Simulation summary

At the RPBE//r²SCAN+rVV10 level, the reaction Si-H* + Hf(OMe)4 → Si-Hf(OMe)3* + MeOH (ligand exchange on a hydrogen-ended surface) on H-passivated Si(100)-(2×1), each dimer atom bonded to one H (1.18 nm² slab cell) (remark: not checked against measurements) shows a binding energy before reaction (negative if bound) of 0.56 eV, a reaction energy with both reactants and products at infinite separation of 1.15 eV, a reaction energy to the adsorbed product state, referenced to the separated reactants, before desorption of 1.03 eV and an energy cost of desorbing the gaseous product from the surface of 0.12 eV.